crystal & theory & remark & result \\
\hline
orthorhombic strontium zinc oxide (101)/tetragonal CdZnTe$_2$(100) [zincblende (110)] junction & r2SCAN+rVV10 & - & work of separation (WoS) 0.589 J m-2; shortest interfacial contact distance 1.95 Å; potential step due to the interface dipole -1.40 eV \\
bcc sodium(110)/A15 Nb$_3$Te(110) junction & r2SCAN+rVV10 & - & work of separation (WoS) 1.17 J m-2; shortest interfacial contact distance 3.02 Å; contact potential difference (CPD) -0.753 eV \\
cubic magnesium sulfide (100)/hexagonal gallium nitride (10$\bar{1}$0) junction & r2SCAN+rVV10 & - & work of separation (WoS) 0.887 J m-2; shortest interfacial contact distance 2.14 Å; potential step due to the interface dipole -0.498 eV \\
cubic barium sulfide (100)/cubic barium oxide (100) junction & r2SCAN+rVV10 & - & work of separation (WoS) 0.393 J m-2; shortest interfacial contact distance 2.63 Å; potential step due to the interface dipole 0.630 eV \\
cubic indium phosphide (100)/orthorhombic copper antimony disulfide (001) junction & r2SCAN+rVV10 & - & work of separation (WoS) 0.655 J m-2; shortest interfacial contact distance 2.59 Å; potential step due to the interface dipole 0.228 eV \\
antiperovskite Ti$_3$AlC(111)/fcc gold(111) junction & r2SCAN+rVV10 & - & work of separation (WoS) 4.15 J m-2; shortest interfacial contact distance 2.71 Å; contact potential difference (CPD) -0.697 eV \\
amorphous Be0.7Si0.3O1.3 on GaN & dielectric-dependent PBE0 & a learned potential made the glass & calculated forbidden gap width of the dielectric 8.56 eV \\
cubic scandium arsenide (100) contact to tetragonal tungsten trioxide (001) & r2SCAN+rVV10 with HSE06 band edges & this method failed a lab check: a barrier's change between two metals on one substrate & Schottky barrier to the conduction band -0.343 eV; Schottky barrier to the valence band 2.01 eV \\